First-principles data

[HSE06+D3(BJ)] monoclinic ZrHfS₂Se₂ (Pm), 2D sheet, 2-layer: calculated lowest direct bandgap = 1.408 eV, reciprocal of the direction-averaged inverse hole effective mass = 0.227 m0
[r²SCAN] orthorhombic Zn₄MgSe₄Te (Imm2): calculated lowest direct bandgap = 1.725 eV
[HSE12s+SOC] In2SnTeO8 (Cmmm), (010) surface, 10.5 Å film: calculated lowest direct bandgap = 3.162 eV
[GGA-PBEsol] K3InBr4 (I4/mmm), (100) surface, 6.5 Å film: calculated lowest direct bandgap = 2.987 eV